crystal, system, method, remark, result
amorphous In-Zn oxide (In:Zn = 1:2), "O atom (of a hydroxyl; neighbours In at 2.17 Å (which has 5 O), In at 2.33 Å (6 O), In at 2.34 Å (5 O); H at 0.970 Å; 0.97 Å from the defect) at interstitial H (charge +1; as a hydroxyl; nearest metals In at 2.5 Å, In at 2.5 Å, In at 2.6 Å, In at 2.7 Å and In at 3.5 Å)", r2SCAN meta-GGA, such values missed their lab check; a learned potential made the glass; includes a lasting rearrangement of the glass, ¹⁷O quadrupole coupling C_Q (eQV_zz/h) -5.25 MHz; EFG asymmetry parameter η 0.27
"H-passivated Ge(111), one H per top Ge, with 7.2 nm⁻² O added by adsorption", "reaction O(g) → O(surface), 1.25 nm² cell", r2SCAN+rVV10, this method missed its lab check on metals, average reaction energy from zero to this coverage -5.42 eV